Simulation summary

GaZr5 [P4/mmm] by MACE-MPA-0 (machine-learned potential) => V/N 22 Å³/atom
EuGe2 [I4/mmm] by r²SCAN => wavenumber of the lowest-lying optical phonon at the Brillouin zone centre (negative if imaginary) 108.5 cm⁻¹
2H-NbS2, [1-100], [0001] shear strain component = +2.25% by r²SCAN+D3(BJ) => wavenumber of the lowest-lying optical phonon at the Brillouin zone centre (negative if imaginary) 32.60 cm⁻¹
Al3PtRu2 [Cmmm] by r²SCAN => mean density of states in a window of roughly ±0.2 eV centred on EF 0.218 states/eV per atom
Mg2CaPAs [P3m1] by GGA-PBEsol => calculated lowest direct bandgap 1.960 eV
Sn2AsS [R-3m] by BEEF-vdW => mean density of states in a window of roughly ±0.2 eV centred on EF 0.576 states/eV per atom
TiAg2F6 [P-31m] by AM05 => electron effective mass m* 0.68 mₑ
ZnCu2GeSe4 [I-4] by DFT-LDA => K0 75 GPa
YBr3 [C2/m] by MACE-MPA-0+D3(BJ) (machine-learned potential) => Γ-point frequency of the computational cell's topmost phonon branch 217.5 cm⁻¹
NiCo2FeB2 [Fmm2] by HSE => V/N 9 Å³/atom
YTiAg4 [Cmmm] by optB88-vdW => net magnetic moment μ 0.2 μ_B/atom
Sc2Hf2O7 [Fd-3m] by r²SCAN+D3(BJ) (remark: without LO-TO splitting) => ω_max(Γ) 833 cm⁻¹